## gas-phase insertion reaction of SiH$_2$ with Ta(CH$_3$)$_3$Cl$_2$ giving Ta(SiH$_2$CH$_3$)(CH$_3$)$_2$Cl$_2$
PW6B95-D3(BJ)//ωB97X-D3(BJ) results
remark: the same calculation in ωB97M-V missed its lab check on transition metals' reaction enthalpies
enthalpy change of the reaction at 298 K: -236.8 kJ/mol